anatase TiO2, Au-on-Ti substitution; r2SCAN meta-GGA; minimum Au–O interatomic distance in charge state -3 1.97 Å; Au off-site displacement, q = -3 1.13 Å